Task: estimate the r²SCAN result for Ca$_2$IrRhSb$_2$ in Ibam, orthorhombic.
Answer: volume 22.7 Å3/atom